Simulation summary

Bi7Sb (R3m), +2% uniaxial strain along [0001]
functional: GGA-PBE
mean ε_trans: -0.385 %

Mn2NiSi (F-43m), on the lattice of Mn2RuSi
functional: GGA-PBEsol
net magnetization: 0.94 μB/atom